Computed values

CsCeS2 [R-3m, no. 166]; r²SCAN+rVV10; elastic constant (C11): 76.0 GPa; elastic constant (C12): 22.9 GPa; elastic constant (C13): 26.0 GPa; elastic constant (C33): 74.4 GPa; elastic constant (C44): 23.5 GPa; elastic constant (C14): 9.3 GPa
C6H24B2CrN2 [C2/c, no. 15]; r²SCAN+rVV10; elastic constant (C11): 22.9 GPa; elastic constant (C12): 7.0 GPa; elastic constant (C13): 3.2 GPa; elastic constant (C22): 21.7 GPa; elastic constant (C23): 8.2 GPa; elastic constant (C33): 18.5 GPa
Sr4Pd3Ag [Pmm2, no. 25]; r2SCAN; elastic constant (C11): 58.7 GPa; elastic constant (C12): 31.2 GPa; elastic constant (C13): 24.9 GPa; elastic constant (C22): 62.1 GPa; elastic constant (C23): 33.1 GPa; elastic constant (C33): 59.1 GPa
UIrSi [Pnma]; r2SCAN; elastic constant (C11): 200 GPa; elastic constant (C12): 100 GPa; elastic constant (C13): 125 GPa; elastic constant (C22): 268 GPa; elastic constant (C23): 156 GPa; elastic constant (C33): 255 GPa